We ran vdW-DF on a neutral oxygen vacancy (next to 2 Mg and 2 Pt) in PtMg<sub>2</sub>O<sub>4</sub> (Imma) (28-atom cell, from the pure elements) (remark: doubtful: it includes the strain energy of another functional's geometry) and found that its defect formation energy is 3.11 eV. When Ni<sub>2</sub>LaB<sub>2</sub>C(100) surface (I4/mmm) (5.6 Å film) is calculated with MACE-MPA-0 (machine-learned potential), the surface energy γ is 1.57 J/m2. We ran GGA-PBEsol on alpha′-Ga<sub>2</sub>S<sub>3</sub>(010) surface (Cc) (9.6 Å film) and found that its electron affinity χ is 4.31 eV. We ran GGA-PBE on monoclinic HfO<sub>2</sub>(010) surface (5.2 Å film) and found that its surface energy γ is 2.33 J/m2. When a silicon dopant on an aluminum site (next to 1 Cu and 6 Pt) in Al<sub>4</sub>CuPt<sub>3</sub> (R3) (1 in 16) is calculated with GGA-PBEsol, the energy of substitution is 1.05 eV. When In substituting for Ca in SrCa2F6 (I4/mmm) (10% In) is calculated with r²SCAN, the lattice parameter a is 3.934 Å, the unit-cell parameter c is 16.78 Å, the ⟨d<sub>NN</sub>⟩ (dopant site, 8-fold coordination) is 2.431 Å and the relative variation of the volume per atom is 0.719 %. When a copper dopant on an iron site in NiFeSi<sub>4</sub> (R-3m) (1 in 4) is calculated with r²SCAN, the N(E) within ~0.4 eV of E<sub>F</sub> is 0.271 states/eV per atom. We ran HSE06@PBE on the (010) surface of Ga4AlPAs4 (Cm) (7.9 Å film) and found that its ionization energy is 5.52 eV.